RPBE//r²SCAN+rVV10 run on otherwise clean Ge(001)-2×1, reaction SiH2CH3* → SiH(CH3)* + H* (decomposition of an adsorbed fragment; the group's H moves to a surface Ge atom that is two bonds from its site, and its Si atom bonds to a surface Ge atom that is two bonds from its site) at the two atoms of one dimer (Ge-SiH2CH3 and Ge-H), 2.56 nm² cell (remark: r2SCAN+rVV10 missed its lab check on barriers; may be too high, as neighbouring dimers tilt alike at a saddle) finished: highest minimum-to-saddle barrier = 1.11 eV, backward barrier, largest climb from a minimum to a saddle = 0.83 eV
rev-vdW-DF2//r²SCAN+rVV10 run on fluorinated MgO(111), with 13.1 F per nm², reaction Mg* + 2 F* + Al(CH3)3(g) → Mg vacancy + MgF(CH3)(g) + AlF(CH3)2(g) at a top Mg atom (originally bonded to 3 O and 3 F), 1.22 nm² cell (remark: r2SCAN+rVV10 missed its lab check on which materials etch) finished: ΔE_rxn per atom removed (overall reaction) = 6.15 eV
B3LYP-D4/C-PCM run on fourth intermediate in the aqueous cleavage of the Si-Ge bond of SiF3-Ge(SiH3)3 (a cluster model of SiGe) by OH⁻, 3 further explicit waters, etchant at 1 mol/L, associative path; at this point: with the bond broken and a new group on the center finished: r(Si–Ge_leaving) = 5.072 Å
HSE06 ΔSCF on r²SCAN geometries run on amorphous In-Ga-Zn oxide (In:Ga:Zn = 1:1:4), Zn atom (neighbours O at 1.90 and 1.92 Å; H at 1.60 Å; nearest metal Zn at 2.98 Å; 1.6 Å from the defect) at an O vacancy with one H 3.0 Å away (charge -1; as H on metal; the missing O was bonded to 1 In and 2 Zn; the metals nearest to the vacant site are In at 1.5 Å, Zn at 1.7 Å, Zn at 2.6 Å, Ga at 3.1 Å and Zn at 3.1 Å) (remark: not checked against measurements; a learned potential made the glass; metals trap two of the electrons, and in HSE06 such forms are almost never as stable as charge +1; without the cell's charged background, about 0.2 eV higher per unit of positive charge) finished: Zn 2p XPS binding energy shift vs. the mean over Zn atoms in the defect-free film = 0.37 eV
PBEsol on HSE06 geometries run on HfO2 in Pca21, Al on Hf's site next to Si on Hf's site, charge 0, spin 1/2, about C1 symmetry, nucleus: O with 1 Si at 1.67 Å and 2 Hf at 2.22 to 2.33 Å, 2.67 Å from the atom with the most spin (remark: a lower, rearranged state exists; the electron may be partly the host's own) finished: a_iso(¹⁷O) = -1.56 MHz, electron–nuclear dipolar coupling constant T for ¹⁷O (A∥ = A_iso + 2T) = -3.53 MHz, net spin within the atom's Voronoi cell = 0.020 electrons
transition-state theory on r²SCAN+rVV10 run on amorphous hydrogenated silicon carbide (a-SiC:H) containing 42 at.% hydrogen (Si40C44H60 model), reaction Si-C + HCl → Si-Cl + H-C of one molecule with one Si-C bond, at one 1.88 Å bond picked for a low transition state, with the attacked Si bonded to 3 C and 1 Si, and the leaving C to 2 H and 2 Si at angles of 111°, 111° and 112° to the bond (remark: not checked against measurements; the glass is a bond-switching model; no tunnelling or back reaction) finished: log10 prefactor (s⁻¹, incl. ZPE term, 25 °C) = 12.8, common logarithm of the rate constant in s⁻¹ at T = 400 °C, given a molecule neighboring the bond = 5.0, log10(r/s⁻¹) for the per-bond rate r at 400 °C and an equilibrium gas pressure of 1 bar = 0.4, log10 prefactor (s⁻¹, incl. ZPE term, 400 °C) = 12.6, common logarithm of the rate constant in s⁻¹ at T = 900 °C, given a molecule neighboring the bond = 8.1, log10(r/s⁻¹) for the per-bond rate r at 900 °C and an equilibrium gas pressure of 1 bar = 2.8
LAK on r²SCAN geometries run on a-InZnO (In:Zn = 1:2), O atom (bonded to 1 In and 3 Zn; 2.56 Å from the defect) at an O vacancy with one H 3.9 Å away (charge -1; as H on metal; the missing O was bonded to 1 In and 3 Zn; the metals nearest to the vacant site are In at 1.7 Å, Zn at 1.8 Å, In at 2.4 Å, In at 2.5 Å and Zn at 3.2 Å) (remark: such values missed their lab check; a learned potential made the glass; it may ionize in a larger cell; metals trap two of the electrons, and in HSE06 such forms are almost never as stable as charge +1; includes a lasting rearrangement of the glass) finished: electric quadrupole coupling constant C_Q of the O-17 nucleus = -1.01 MHz
PBEsol on rescaled r²SCAN geometries run on NiSi in Pnma, F-O pair (F off-centre on a vacant Si site and O off-centre on a vacant Ni site), MnP type structure, 96-site supercell (remark: not checked against measurements; may include binding to the vacancies beside the guests; the two sharing one site, which wasn't tried, may be lower; the interaction reaches far, so further shells and periodic images may matter; only an order of magnitude, with no vibrational entropy) finished: equilibrium log₁₀[c_pair/(c1 c2)] in dilute solution at 100 °C (c1 and c2 for unpaired atoms, all concentrations per host atom) = 13.3, equilibrium log₁₀[c_pair/(c1 c2)] in dilute solution at 400 °C (c1 and c2 for unpaired atoms, all concentrations per host atom) = 7.5
DD-PBE0 on HSE06 geometries run on cubic GaP, Ga-site Cr, charge 0, spin 3/2, about C3v symmetry, nucleus: Cr with 4 P at 2.36 to 2.38 Å, part of the defect and with the most spin finished: net spin within the atom's Voronoi cell = 3.151 electrons
r²SCAN+rVV10 run on polar orthorhombic (Pca21) ZrO2 with Ba on 3.12% of the cation sites and Mo on 3.12% of the cation sites, stress-free, one quasi-random Zr30BaMoO64 cell, lowest unconstrained path found for polarization reversal in 32 formula units finished: cell volume per cation at the saddle point = 34.70 Å3, computed energy gap (at the transition state) = 2.6 eV
r²SCAN ΔSCF run on a-InGaO (In:Ga = 1:1), O atom (neighbours Ga at 1.85 Å (which has 5 O), In at 2.19 Å (3 O), In at 2.27 Å (5 O), In at 2.33 Å (6 O); 2.75 Å from the defect) at an O vacancy holding one H (charge +1; as H on metal; the missing O was bonded to 3 In and 1 Ga; nearest metals In at 2.5 Å, In at 2.5 Å, In at 2.7 Å, Ga at 2.7 Å and In at 3.0 Å) (remark: not checked against measurements; a learned potential made the glass; includes a lasting rearrangement of the glass; without the cell's charged background, about 0.2 eV higher per unit of positive charge) finished: O 1s XPS binding energy shift vs. the mean over O atoms in the defect-free film = 0.41 eV
r²SCAN-D4/SMD//B3LYP-D4 with 12 explicit outer waters run on reaction [Ce(C2H7O7P2)(H2O)7]³⁺ ⇌ [Ce(C2H6O7P2)(H2O)7]²⁺ + H⁺ in aqueous solution, ligand, in any protonation state: 1-hydroxyethane-1,1-diphosphonate (remark: the same calculation in ωB97M-V/SMD missed its lab check; the method's mean absolute error on like measurements is 2.6 log units) finished: acid ionization constant (pK_a) at 25 °C = -5.8
r²SCAN with half a core hole run on amorphous Ga-Zn oxide (Ga:Zn = 1:2), O atom (neighbours Ga at 1.87 Å (which has 4 O), Zn at 1.96 Å (4 O), Zn at 2.03 Å (4 O), Zn at 2.12 Å (4 O); 2.69 Å from the defect) at an O vacancy (charge +2; the missing O was bonded to 1 Ga and 2 Zn; nearest metals Zn at 2.3 Å, Zn at 2.6 Å, Ga at 2.9 Å, Zn at 3.1 Å and Zn at 3.1 Å), 1 eV broadening, energy scale calibrated to ZnO's measured peak (remark: such values missed their lab check; a learned potential made the glass) finished: onset energy of the oxygen K-edge NEXAFS spectrum at the 0.25 Mb level = 532.70 eV, intensity-weighted mean energy of the O K-edge absorption (528–548 eV) = 538.82 eV, energy position E_max of the only O K-edge XAS maximum = 536.9 eV
PBEsol on r²SCAN geometries run on ZrSi2 in Cmcm, Li interstitial (remark: not checked against measurements) finished: Li defect formation energy (reference: elemental bulk Li) = 0.90 eV
DD-PBE0 on HSE06 geometries run on sapphire (Al2O3), Al-site Rh, charge +2, spin 1, about C1 symmetry, nucleus: Rh with 6 O at 1.84 to 1.98 Å, part of the defect and with the most spin finished: net spin within the atom's Voronoi cell = 1.200 electrons
PBE0-D3(BJ)//ωB97X-D3(BJ) run on Hf(CH3O)2Cl2 + CH3OH → Hf(CH3O)3Cl + HCl (gas-phase protonolysis) (remark: the same calculation in ωB97M-V missed its lab check on activation energies; the saddle lies below the separated products) finished: singlet TS enthalpy relative to isolated reactants (T = 298 K) = 9.8 kJ/mol